Computed values

trigonal C3Si2Ti [P3m1]; GW (G₀W₀@PBE); computed minimum direct band gap 1.862 eV